Experimentally, Zr2Si (I4/mcm) has a formation enthalpy of -50 kcal/mol (CuAl2 type, 298 K). Within r2SCAN+rVV10//rev-vdW-DF2, Zr2Si (I4/mcm) is found to have a heat of formation of -0.85 eV/atom.
An O atom (bonded to 2 In and 2 Zn; 2.76 Å from the defect) at an O vacancy holding two H (charge +2; as one H on metal and a hydroxyl; the missing O was bonded to 3 In and 1 Ga; nearest metals In at 2.1 Å, In at 2.2 Å, Ga at 2.3 Å, In at 2.4 Å and Ga at 3.4 Å) in InGaZnO₄ (amorphous) was studied in LAK on r2SCAN geometries (remark: such values missed their lab check; a learned potential made the glass), where its oxygen-17 quadrupolar coupling C_Q equals 1.79 MHz.
the gas-phase reaction RhCl3 → RhCl2 + Cl was studied in a collision-limit estimate on r2SCAN-D4//PBE0-D3(BJ) (remark: not checked against measurements; a ground state's spin is unsure), where its upper-limit estimate of log10(k_∞ / s⁻¹) at T = 200 °C equals -9.4, its upper-limit estimate of log10(k_∞ / s⁻¹) at T = 300 °C equals -4.9 and its upper-limit estimate of log10(k_∞ / s⁻¹) at T = 400 °C equals -1.8.
Agᵢ in cubic yttrium sesquioxide was studied in r2SCAN with HSE06 band edges (remark: a lower state may be missing; the carriers may be the host's own; a charge may not be stable; a further charge may be stable), where its maximum stable charge state equals 3 e.
gaseous TeCl(hmds) (hmds: bis(trimethylsilyl)amido) was studied in PBE0-D3(BJ), where its r(Te-Cl) between the central atom and the ligand equals 2.367 Å, its r(Te-N) between the central atom and the ligand equals 1.989 Å, its IAO charge on the central Te equals 0.61 e and its atoms-in-molecules (AIM) charge of the central Te atom equals 0.90 e.
NiAl (CsCl prototype), Σ3 (112)[11̄0] symmetric tilt grain boundary, Ta on Ni site (0.80 nm² per solute atom) was studied in RPBE (remark: not checked against measurements), where its change in ideal work of separation per segregant atom, Rice-Wang thermodynamic model, segregant remaining at its as-fractured site (negative if embrittling) equals 0.31 eV.
Within r2SCAN+rVV10, one N2 molecule on free-standing monolayer 1H-MoS2 with one Mo vacancy (at the TS for diffusion through the layer) (remark: the gas bonds to the opening on its way, and may stay there) is found to have a harmonic wavenumber ν̃ of the highest-frequency guest mode (rigid membrane) of 2212 cm^-1, a 2nd highest harmonic vibrational frequency of the guest (sheet fixed) of 406 cm^-1, a harmonic frequency of the adsorbate's 3rd highest mode (substrate held fixed) of 380 cm^-1, a harmonic wavenumber of guest mode 4 in descending order of frequency (sheet held fixed) of 360 cm^-1, a harmonic wavenumber of guest mode 5 in descending order of frequency (sheet held fixed) of 270 cm^-1 and a real wavenumber along the path with the sheet held still of 190 cm-1.
A Zn atom (bonded to 4 O; 3.85 Å from the defect) at an O vacancy holding one H (charge +1; as H on metal; the missing O was bonded to 2 Ga and 1 Zn; nearest metals Ga at 1.7 Å, Zn at 2.9 Å, Ga at 3.0 Å, Zn at 3.4 Å and Zn at 3.4 Å) in amorphous gallium-zinc oxide (1:2 Ga:Zn) was studied in LAK on r2SCAN geometries (remark: such values missed their lab check; a learned potential made the glass; the sign means little, as η is near 1), where its QCC C_Q for Zn-67 equals -20.0 MHz.
Within r2SCAN with a full core hole, an O atom (neighbours Zn at 1.88 Å (which has 4 O), Zn at 1.94 Å (3 O), In at 2.11 Å (5 O), Zn at 2.41 Å (5 O); 3.21 Å from the defect) at an O vacancy (charge 0; the missing O was bonded to 1 Ga and 3 Zn; nearest metals Zn at 1.5 Å, Zn at 1.6 Å, Zn at 1.9 Å, Ga at 2.6 Å and Zn at 3.1 Å) in amorphous In-Ga-Zn oxide (In:Ga:Zn = 1:3:6) (1 eV broadening, energy scale calibrated to ZnO's measured peak) (remark: such values missed their lab check; a learned potential made the glass; includes a lasting rearrangement of the glass) is found to have an oxygen K-edge photoabsorption onset (defined by σ reaching 0.25 Mb) of 531.58 eV, a centre of gravity of the oxygen K-edge X-ray absorption spectrum over 528–548 eV of 538.42 eV, an O K-edge XAS peak position (1st of 4 peaks) of 533.7 eV, an O K-edge absorption peak energy (2nd of 4 peaks) of 536.5 eV, a position of the 3rd of 4 oxygen K-edge X-ray absorption peaks of 539.6 eV and an energy of the 4th of 4 peaks in the oxygen K-edge X-ray absorption spectrum of 544.9 eV.
The reaction W(CO)6 → W(CO)5* + CO* on pristine (100) surface of TiN (10 Pa gas pressure, 1.16 nm² cell) was studied in transition-state theory on optB88-vdW//r2SCAN+rVV10 (remark: r2SCAN+rVV10 missed its lab check on sticking probabilities), where its Arrhenius activation energy of the reaction from the adsorbed state at 250 °C equals 0.51 eV, its log10[k(250 °C)/s⁻¹] for the adsorbed precursor state reacting equals 8.8, its lg(k_rev/s⁻¹), T = 250 °C equals 7.7 and its log10 of the forward rate per site in s⁻¹ at 250 °C, ignoring the reverse reaction equals 4.1.
Tiᵢ in cubic boron nitride was studied in DFT-HSE06 (remark: a lower state may be missing; not converged with the cell's size; less sure for a partly filled d or f shell; the host's gap may be too narrow; this method missed its lab check), where its (0/-) thermodynamic transition level above the valence band edge equals 5.26 eV and its (0/-) thermodynamic transition level below the conduction band edge equals 0.53 eV.
Within DFT (LDA), polar orthorhombic (Pca21) Hf0.5Zr0.5O2 ((101) film at +2% biaxial strain, one quasi-random Hf16Zr16O64 cell) (remark: not checked against measurements) is found to have an average clamped static dielectric constant of 25.0, an out-of-plane static dielectric constant at fixed strain of 22.5, a mean electronic dielectric constant of 5.33, a static relative permittivity ε_r along the long axis a at constant strain of 21.0, a static relative permittivity ε_r along the b axis at constant strain of 28.6 and a κ along the polar axis c (static, fixed strain) of 25.3.
hydrogen interstitial (H_i) in amorphous Sn-Zn oxide with Sn:Zn = 1:2 (charge: -1, geometry: hydroxyl, O–Zn: 1.97 Å, O–Sn: 2.10 Å, H to next O: 1.78 Å) was studied in DFT-r2SCAN (remark: a learned potential made the glass; this method's wavenumbers just missed their lab check), where its O-H stretching vibration wavenumber without anharmonic correction equals 3129 cm^-1, its length of the O–H bond equals 0.997 Å and its net charge on H by Bader partitioning equals 0.61 e.
a free-standing (101) film of 5 cation layers cut from tetragonal (P42/nmc) HfO2 (indexed on a 3.6 × 3.6 × 5.2 Å cell, with 3 H2O taken up on each face per 45 Å² cell) was studied in one-shot HSE06 on r2SCAN+rVV10 orbitals and geometries (remark: this method missed its lab check; it may have no barrier to the lower form; sensitive to the arrangement of H; only metastable; the k-mesh can miss a band edge), where its ionisation potential from the bulk valence band maximum averaged over the two faces equals 7.13 eV.
Within HSE06 on r2SCAN geometries, an O atom (bonded to 1 In and 3 Ga at 1.84 to 2.39 Å) in In-Ga-Zn oxide (amorphous, 1:2:1 metal atomic ratio) (melt-quench model no. 3, without defects) (remark: such values missed their lab check; a learned potential made the glass) is found to have an oxygen-17 quadrupolar coupling C_Q of 3.12 MHz.
Within harmonic transition-state theory on r2SCAN+rVV10//rev-vdW-DF2, the elementary step NH₃* + O* → NH₂* + OH* on Co/Si-terminated CoSi(100) (remark: the same calculation in rev-vdW-DF2 missed its lab check on barriers; the energy of spin polarization is rev-vdW-DF2's; a lower minimum lies just before the saddle; the slab's lower magnetic state isn't used) is found to have a common logarithm of the rate constant of the forward reaction in s⁻¹ per site, at 200 °C and unit coverages of 4.3, a common logarithm of the rate constant of the forward reaction in s⁻¹ per site, at 300 °C and unit coverages of 5.8 and a common logarithm of the rate constant of the forward reaction in s⁻¹ per site, at 400 °C and unit coverages of 6.9.
A surface Rh atom (bonded to 9 Rh, and to Ta of the adsorbate; level with the adsorbate-free surface's top heavy atom) beside intact adsorbed TaF5 on adsorbate-free Rh (111) facet (coverage 1.01 × 10¹⁴ cm⁻²) was studied in r2SCAN on r2SCAN+rVV10 geometries, where its Bader effective charge of rhodium in the ground state equals -0.37 e and its Bader atomic charge q(Rh) in the core-hole final state, hole charge counted equals -0.44 e.
anatase TiO2 with 2 La for Ti and 1 O vacancy in 24 formula units (lowest arrangement found, stress-free, space group Pmm2, the ideal anatase cell's axes a ≤ b, single domain at 0 K and fixed strain) was studied in DFT (LDA) (remark: the same calculation in r2SCAN+rVV10 missed its lab check; the anatase cell is partly reconstructed; the cell is polar, so this may be a frozen ferroelectric's response), where its mean static dielectric constant ε_0 equals 43.9, its ε_s along a equals 54.0, its static dielectric tensor component ε_bb equals 51.9 and its static dielectric constant along c equals 25.8.
Within DD-RSH-CAM, W on Hf's site in HfZrO4 (P21) (an ordered alloy) is found to have a r_min(W–O), charge state q = +2 of 1.80 Å, an off-centre displacement of the W atom at charge +2 of 0.03 Å, a r_min(W–O), charge state q = +1 of 1.92 Å, an off-centre displacement of the W atom at charge +1 of 0.03 Å, a r_min(W–O), charge state q = 0 of 2.02 Å and an off-centre displacement of the W atom at charge 0 of 0.05 Å.
Within RPBE, a Cl-for-Al substitution in Mo3Al (Pm-3n) (remark: not checked against measurements) is found to have a ΔE_f relative to the most stable Cl site (Mo-rich limit set by E_f = 0 for a native defect) of 0.00 eV, a ΔE_f relative to the most stable Cl site (Al-rich limit set by E_f = 0 for a native defect) of 1.43 eV and a formation energy above that of the most favorable Cl site, for chemical potentials at the middle of their allowed range of 0.17 eV.
the gas-phase reaction CuCl(NMe3) → CuCl + NMe3 was studied in ωB97M-V//PBE0-D3(BJ) (remark: this method missed its lab check; unsure, as CCSD(T) disagrees), where its bond dissociation energy at 298 K (as an enthalpy) equals 173.2 kJ/mol, its ΔG_r at 298 K and 1 bar equals 128 kJ/mol, its ΔG_r at 500 K and 1 bar equals 95 kJ/mol and its ΔG_r at 700 K and 1 bar equals 64 kJ/mol.
the gas-phase reaction Zr(MeCp)2Me(OMe) → Zr(MeCp)Me(OMe) + MeCp was studied in ωB97M-V//PBE0-D3(BJ) (remark: not checked against measurements), where its bond dissociation energy at 298 K (as an enthalpy) equals 387.4 kJ/mol, its ΔG_r at 298 K and 1 bar equals 316 kJ/mol, its ΔG_r at 500 K and 1 bar equals 268 kJ/mol and its ΔG_r at 700 K and 1 bar equals 221 kJ/mol.
The reaction Ru(dmbd)(CO)3 → C9H9O3Ru* + H* (by C-H scission; Ru(dmbd)(CO)3 = tricarbonyl(2,3-dimethylbutadiene)ruthenium) at a full inhibitor layer of butylphosphonic acid (bound by BuPO3H2 → PC4H10O3* + ½ H2; 5.7 per nm²) on bare (0001) face of ruthenium (10 Pa gas pressure, 1.57 nm² cell) was studied in transition-state theory on r2SCAN+rVV10 (remark: not checked against measurements; a structure isn't fully relaxed; a surface atom is drawn up, over an unknown barrier; from a constrained structure, not a true saddle; the final products' energy is unknown; the reference layer relaxed to a lower form; with estimated vibrations), where its log10 of the net turnover frequency in s⁻¹ at 150 °C, neglecting competing reactions equals -95.9, its log10 of the net turnover frequency in s⁻¹ at 250 °C, neglecting competing reactions equals -78.1 and its log10 of the net turnover frequency in s⁻¹ at 350 °C, neglecting competing reactions equals -66.0.
A Ga atom (neighbours O at 1.85, 1.86, 1.87 and 1.90 Å; nearest metal Zn at 3.00 Å; 4.74 Å from the defect) at an O vacancy (charge +1; the missing O was bonded to 1 Ga and 2 Zn; nearest metals Ga at 1.8 Å, Zn at 2.0 Å, Zn at 2.4 Å, Zn at 3.5 Å and Zn at 3.7 Å) in In-Ga-Zn oxide (amorphous, 1:1:2 metal atomic ratio) was studied in DFT-r2SCAN (remark: a learned potential made the glass; this form is never the stable one in HSE06), where its s-like net spin within the atom's PAW radius equals 0.001 electrons, its p spin population ρ_p inside the atom's PAW sphere equals 0.001 electrons and its d spin density integrated over the atom's PAW sphere equals 0.001 electrons.
the gas-phase protolysis Ru(EtCp)(dmpd) + HCl → Ru(dmpd)Cl + EtCpH (EtCpH: 1-ethylcyclopentadiene, dmpd: 2,4-dimethylpentadienyl) was studied in ωB97X-D3(BJ), where its d(H–C) of the new bond in the second product equals 1.11 Å and its Mayer bond order of the new H-C bond in the second product equals 0.92.
Within optB88-vdW//r2SCAN+rVV10, the reaction N-H* + Hf(MeCp)2Me2 → N-Hf(MeCp)2Me* + CH4 (Hf(MeCp)2Me2 = dimethylbis(methylcyclopentadienyl)hafnium) on non-crystalline Si₃N₄ with 4.3 surface NH₂ and 4.3 surface NH per square nanometer (2.33 nm² supercell) (remark: r2SCAN+rVV10 missed its lab check on barriers; its edge-sharing tetrahedra may be unusually reactive; one patch of a glass that a learned potential made; the slab has a lower form) is found to have an E_a from the adsorbed state of 1.01 eV and an apparent activation energy relative to the separated reactants of 0.01 eV.
Within DFT-HSE06, Asᵢ in diamond cubic elemental silicon (Fd3̄m, cubic) (M_tot = 0 μ_B at q = +3, M_tot = 1 μ_B at q = +2) (remark: the same atoms are lower as another defect; it has rearranged away from the named sites; one charge is never the lowest (negative U); such energies were too low in their lab check) is found to have an E_em^vert (e⁻ capture, initial q = +3) of 0.65 eV and a vertical valence-band-to-defect transition energy, initial charge +3 of 0.49 eV.
carborundum (SiC) (P6₃mc, hexagonal) (4H, (0001)[11̄00] shear, all other stress components relaxed) was studied in DFT-r2SCAN, where its minimum phonon frequency over q-points commensurate with a small supercell at a shear strain of 28% (excluding acoustic modes at Γ, imaginary given as negative) equals 3.34 THz.
Within ωB97M-V/SMD//B3LYP-D4 with 12 explicit outer waters, [Sn(OH)₆]²⁻(aq) + H₃PO₄(aq) ⇌ [Sn(HPO₄)(OH)₄(H₂O)]²⁻(aq) + H₂O (ligand, in any protonation state: phosphate) (remark: not checked against measurements, and ωB97M-V/SMD's mean absolute error on binding constants is 1.8 log units) is found to have a log K at 25 °C of 10.6 and a standard Gibbs free energy of reaction at 25 °C of -60.5 kJ/mol.
Within harmonic transition-state theory on RPBE//rev-vdW-DF2, the reaction MoH2(Cp)* → MoH2* + (Cp)* on Mo(110) is found to have a log10 k_f(200 °C) in s⁻¹ of 3.3, a log10 k_f(300 °C) in s⁻¹ of 4.9, a log10 k_f(400 °C) in s⁻¹ of 6.1 and a base-10 logarithm of the per-site reverse rate constant in s⁻¹ at 300 °C and unit coverages of 9.5.
Within PBE0-D3(BJ)//ωB97X-D3(BJ), the gas-phase dissociative electron attachment e⁻ + IF7 → IF6 + F⁻ (remark: not checked against measurements) is found to have a thermodynamic energy threshold E_thr at 0 K of -1.98 eV.
Within B2GP-PLYP-D3(BJ)//ωB97X-D3(BJ), the gas-phase ion-pair formation e⁻ + RuI2(CO)4 → RuI(CO)4⁺ + I⁻ + e⁻ (remark: not checked against measurements) is found to have a thermodynamic energy threshold E_thr at 0 K of 6.85 eV.